Computed values

Within RPBE, an isolated sheet of InGa$_{2}$Sb$_{3}$Te$_{9}$ (remark: doubtful: it includes the strain energy of another functional's geometry) is found to have an energy of mixing from InSbTe3 and GaSbTe3 as such sheets of 0.056 meV/atom.